single I-for-Si substitution in the terminating Si plane of NbSi2(10-12), iodine relaxes away from the ideal site by r²SCAN+rVV10 on rescaled rev-vdW-DF2 geometries (remark: the same calculation in rev-vdW-DF2 missed its lab check on pure metals) => substitution energy of I for Si (I referenced to gas-phase HI minus ½ H2, Si to solid Si) -1.31 eV, segregation energy relative to the equivalent site 4.1 Å below the surface (negative if this site is favored) -4.59 eV
Ti(N(CH3)2)3Cp adsorbed on Si-terminated TiSi(210) (axes b < c < a) by r²SCAN+rVV10//rev-vdW-DF2 (remark: the same calculation in rev-vdW-DF2 missed its lab check) => ΔE_f (reference: Ti(N(CH3)2)3Cp gas) -1.27 eV, E_form using solid Ti and CH4, NH3 and H2 gases as references 9.39 eV
the gas-phase dissociation PH(CF3) → PH + CF3 by B2GP-PLYP-D3(BJ)//ωB97X-D3(BJ) (remark: not checked against measurements) => energy required to break the bond at T = 0 K 2.75 eV
La+Nb co-substituted ZrO2 with the tetragonal P42/nmc structure (cation-site fractions: 6.25% La, 6.25% Nb), -2% biaxial strain relative to the polar phase's (001) plane, lowest-energy orientation for this phase, one Zr28La2Nb2O64 SQS cell by r2SCAN (remark: not checked against measurements) => orientationally averaged ε_∞ 5.10
(Zn, Hf)-codoped w-GaN with Zn on 25% and Hf on 25% of cation sites, 0 GPa, Ga24Zn12Hf12N48 quasirandom supercell, single configuration, one polar domain by r2SCAN (remark: the same calculation in r2SCAN+rVV10 missed its lab check) => piezoelectric coefficient d33 18.4 pm/V, piezoelectric coefficient d31 -6.6 pm/V, piezoelectric coefficient d15 -3.3 pm/V, effective thin-film piezoelectric constant d33,f, clamped in plane, along c 11.00 pm/V
Ti vacancy in a stack of amorphous SiO2 between TiN(001) electrodes with 1.7 more O per nm², at interface 1, in the electrode monolayer next to the oxide, with 5 N–defect bonds, 8.6×10¹³ cm⁻² by PBEsol (remark: one site in one model; not checked against measurements) => formation energy at the electrode's Fermi level (against hcp Ti) 4.13 eV
polar orthorhombic (Pca21) HfO2 with Sc on 6.25% of the cation sites and compensating vacancies on 1.56% of the O sites, (001) film at -2% biaxial strain, one quasi-random Hf30Sc2O63 cell by LDA (remark: not checked against measurements) => mean strain-clamped static permittivity, electronic plus ionic 19.8, ε_⊥ (static, normal to the film plane, fixed strain) 21.0, orientationally averaged ε_∞ 5.14, static dielectric constant for E ∥ a (long axis), clamped cell 17.6, κ along b (static, fixed strain) 20.9, ε_33^S (static, polar axis c) 21.0
amorphous form of InGaZnO4, O atom (of those within 4 Å) whose 1s level changes most at an O vacancy (charge +2) by LAK with a full core hole on r²SCAN geometries (remark: such values missed their lab check; a learned potential made the glass; some sites include a lasting rearrangement of the glass) => site-averaged oxygen K-edge X-ray absorption centroid shift (6 sites bonded to 1 indium and 2 gallium atoms, each referenced to the same atom without the defect) -0.06 eV, shift of the centroid of the O K-edge absorption (relative to the same atom without the defect, mean over the 6 sites where it's bonded to 1 In, 1 Ga and 1 Zn) -0.06 eV, shift of the centroid of the O K-edge absorption (relative to the same atom without the defect, mean over the 9 sites where it's bonded to 1 In, 1 Ga and 2 Zn) -0.17 eV, site-averaged oxygen K-edge X-ray absorption centroid shift (3 sites bonded to 1 indium and 2 zinc atoms, each referenced to the same atom without the defect) -0.24 eV
orthorhombic Os1 Si1 Zr1 (space group Pnma), crystal structure from r2SCAN, cell edges b, a, c in order of increasing length by r²SCAN + SOC (remark: it has a gap, or nearly one, in some functional, so may be no metal) => ballistic conductance per unit area across the (111) plane 0.0502 ×10¹⁵ S/m²
amorphous SiO2 with 4.1 OH per nm², MoCl5 adsorbed on a full inhibitor layer of bis(dimethylamino)dimethylsilane (bound by SiMe2(NMe2)2 + H* → SiC4H12N* + C2H7N; 2.1 per nm²), less one molecule per cell,, 1.45 nm² cell by transition-state theory on r²SCAN+rVV10 (remark: not checked against measurements; a better pose may have been missed; one patch of a glass that a learned potential made; the reference layer relaxed to a lower form; the slab has a lower form; with estimated vibrations) => Arrhenius activation energy for molecular desorption (400 °C) 0.77 eV, log10 of the prefactor of molecular desorption in s⁻¹ at 400 °C 17.6, lg(k_des/s⁻¹), molecular desorption, T = 250 °C 10.1, lg(k_des/s⁻¹), molecular desorption, T = 400 °C 11.8, lg(k_des/s⁻¹), molecular desorption, T = 550 °C 12.8
orthorhombic Rh1 Si1 (space group Pnma), randomly distributed Si_Rh substitutional defects, Rh-site fraction 24%, overall site fraction 12.0/100 by PBEsol (remark: a cell changed shape, which a film might not allow) => typical d_NN(Rh–Rh) 2.83 angstrom, typical distance d(Rh–Si) to the closest Si atom 2.36 angstrom, typical d_NN(Si–Si) 2.48 angstrom
Cl substituting for one Si atom 4.2 Å beneath the Ru/Si-terminated (110) surface of CsCl-type RuSi by RPBE on rescaled rev-vdW-DF2 geometries (remark: the same calculation in rev-vdW-DF2 missed its lab check on pure metals) => substitution energy of Cl for Si (Cl referenced to gas-phase HCl minus ½ H2, Si to solid Si) 5.42 eV